Simulation summary

monoclinic HfTaSe4 (P2/m, No. 10), (100)-plane biaxial strain: -2.4%
functional: PBE+D3(BJ)
softest optical mode frequency at q = 0 (negative if unstable): 83.21 cm⁻¹

half-Heusler HfNiSi, uniaxial [001] strain of +1.5%
functional: DFT (PBEsol)
softest optical mode frequency at q = 0 (negative if unstable): 241.8 cm⁻¹

trigonal CdHgSTe (P3m1, No. 156), biaxially strained by +1.6% in the (0001) plane, cell otherwise fixed
functional: DFT (r2SCAN)
softest optical mode frequency at q = 0 (negative if unstable): 20.28 cm⁻¹

trigonal Al2AsSb (P3m1, No. 156)
functional: PBE+D4
softest optical mode frequency at q = 0 (negative if unstable): 54.24 cm⁻¹

tellurium-I
functional: PBE+D3+SOC
softest optical mode frequency at q = 0 (negative if unstable): 85.28 cm⁻¹

Co3Ir2Si10 (C2/m)
functional: MACE-MPA-0 (machine-learned potential)
softest optical mode frequency at q = 0 (negative if unstable): 42.38 cm⁻¹

hexagonal SrAuAs (P63/mmc, No. 194), (10-10)-plane biaxial strain: +1.5%
functional: vdW-DF-C09
softest optical mode frequency at q = 0 (negative if unstable): 46.19 cm⁻¹

monoclinic MgH4O2Cl2 (C2/m, No. 12), [001]–[010] shear strain: +2.25%
functional: DFT (PBE)
softest optical mode frequency at q = 0 (negative if unstable): 56.14 cm⁻¹
average ε∞: 2.459
long-wavelength refractive index n∞ averaged over polarisation directions: 1.568